Simulation summary

When K4NpPu3O12 (C2/m) is calculated with r2SCAN+U, the hull distance is 41 meV/atom and the density ρ is 6.99 g/cm^3.
When CaPdAu5 (I-4m2) is calculated with r²SCAN, the nearest-neighbour bond length d(Pd–Au) is 2.71 Å, the smallest gold–gold separation d_min is 2.78 Å and the nearest-neighbour bond length d(Ca–Au) is 3.00 Å.
We ran r²SCAN on Y3CoSn (P2_1/m) and found that its (ρλ)_max (worst transport axis) is 71.6 ×10⁻¹⁶ Ω m² and its spin polarization of the current is 55 %.
When CaThV2O8 (I-4m2) is calculated with r²SCAN, the nearest-neighbour bond length d(V–O) is 1.71 Å, the nearest-neighbour bond length d(Th–O) is 2.37 Å and the nearest-neighbour bond length d(Ca–O) is 2.39 Å.
When Ca3Mg2Ag (Cmmm) is calculated with r²SCAN, the nearest-neighbour bond length d(Ca–Ag) is 3.16 Å and the nearest-neighbour bond length d(Ca–Mg) is 3.31 Å.
When Mg2TeSe (R-3m) is calculated with r²SCAN, the mean net atomic charge of Mg from Bader analysis is 1.67 e, the mean net atomic charge of Te from Bader analysis is -1.64 e and the mean net atomic charge of Se from Bader analysis is -1.70 e.
When ZnCo4O8 (C2/m) is calculated with r2SCAN+U, the average electron effective mass is 6.60 m_e.
When HfGeSe4 (Cmc2_1) is calculated with r2SCAN+rVV10, the calculated rate of change of the minimum vertical gap with the natural logarithm of volume is 2.92 eV and the bulk modulus −V(∂P/∂V) is 27.5 GPa.
We ran HSE06 on In3AlO6 (R-3) and found that its calculated energy band gap is 3.3 eV.
When Zr4NiP (P4/mcc) is calculated with r²SCAN, the imaginary dielectric function ε_2 (interband only) at 0.5 eV is 93, the imaginary dielectric function ε_2 (interband only) at 0.75 eV is 64, the imaginary dielectric function ε_2 (interband only) at 1 eV is 48, the imaginary dielectric function ε_2 (interband only) at 1.25 eV is 31, the imaginary dielectric function ε_2 (interband only) at 1.5 eV is 26 and the imaginary dielectric function ε_2 (interband only) at 2 eV is 23.
When Ba3LaRu2O9 (P63/mmc) is calculated with HSE06, the calculated lowest direct bandgap is 1.66 eV.
When BaAg2InSn (Imm2) is calculated with r²SCAN, the zz component of the Ba electric-field-gradient tensor in its principal axis system is -5.12 ×10²¹ V/m², the Ba-site field-gradient asymmetry parameter is 0.40, the magnitude of C_Q(Ba) is 29.2 MHz, the highest NQR transition frequency for Ba is 15.0 MHz, the zz component of the In electric-field-gradient tensor in its principal axis system is -4.90 ×10²¹ V/m² and the In-site field-gradient asymmetry parameter is 0.25.
When LaPt3Ga2 (P6/mmm) is calculated with r²SCAN, the stiffness coefficient c11 is 258 GPa, the stiffness coefficient c12 is 94.9 GPa, the stiffness coefficient c13 is 109 GPa, the stiffness coefficient c33 is 305 GPa and the stiffness coefficient c44 is 61.7 GPa.
We ran r²SCAN on Sr2PdPt3Ga4 (P-4m2) and found that its free-carrier plasma energy without interband screening is 4.41 eV, its lowest bare plasma energy over all polarisations is 3.09 eV, its lowest plasmon frequency is 12.50 eV, its plasmonic FOM (−Re ε/Im ε) at 633 nm is 0.67, its solar absorptivity of the opaque material is 33 % and its visible transmittance T_vis at a film thickness of 10 nm is 34 %.
We ran r²SCAN on La3Ni2Zn2 (C2/m) and found that its modulus of rigidity (G) is 11.2 GPa, its Young's modulus of elasticity is 31.3 GPa, its Poisson's ratio is 0.40, its density ρ is 6.69 g/cm^3, its bulk modulus −V(∂P/∂V) is 51.6 GPa and its universal anisotropy is 2.6.
We ran r²SCAN on BaRh2Ge4S6 (Pbca) and found that its nearest-neighbour bond length d(Ge–S) is 2.22 Å, its nearest-neighbour bond length d(Rh–Ge) is 2.39 Å and its nearest-neighbour bond length d(Ba–S) is 3.31 Å.
We ran r2SCAN+rVV10 on Y3PTe2 (P-3m1) and found that its stiffness coefficient c11 is 130 GPa, its stiffness coefficient c12 is 35.7 GPa, its stiffness coefficient c13 is 55.4 GPa, its stiffness coefficient c33 is 107 GPa, its stiffness coefficient c44 is 59.6 GPa and its stiffness coefficient c14 is 23.4 GPa.
When Pt15ZnSn4 (P4/mmm) is calculated with r²SCAN, the unscreened plasma frequency is 1.98 eV, the Fermi velocity v_F (rms) is 2.35 ×10⁵ m/s, the ρλ is 32.6 ×10⁻¹⁶ Ω m², the smallest principal plasma frequency is 1.21 eV, the maximum plasma frequency is 2.27 eV and the resistivity × MFP along the best axis is 25.8 ×10⁻¹⁶ Ω m².
We ran r²SCAN on niobium subcarbide (Pnma) and found that its unscreened plasma frequency is 2.24 eV, its Fermi velocity v_F (rms) is 3.67 ×10⁵ m/s, its ρλ is 39.4 ×10⁻¹⁶ Ω m², its smallest principal plasma frequency is 2.08 eV, its maximum plasma frequency is 2.51 eV and its resistivity × MFP along the best axis is 32.0 ×10⁻¹⁶ Ω m².
When vanadyl difluoride (P3_1) is calculated with r2SCAN+U, the average volume per atom is 12 A^3/atom.
We ran r²SCAN on MgVCoRu (F-43m) and found that its formation enthalpy is -0.1 eV/atom.
We ran r²SCAN on Eu3Po(SO4)4 (Pm) and found that its total magnetic moment per atom is 0.0 μ_B/atom.
We ran r2SCAN+rVV10 on C12H10CoKN10 (C2/c) and found that its electron DOS effective mass is 13 m_e, its conduction band effective density of states N_c at 300 K is 1.2e+21 cm^-3, its energy of the next conduction band above the lowest one is 0.00 eV, its effective mass of a hole (m*_h) is 6.1 m_e, its valence band DOS mass is 5.2 m_e and its hole effective density of states (Nv) at 300 K is 3e+20 cm^-3.
When Pb2OsF8 (P-1) is calculated with r2SCAN+rVV10, the calculated lowest direct bandgap is 0.87 eV and the calculated fundamental gap including spin–orbit effects is 0.81 eV.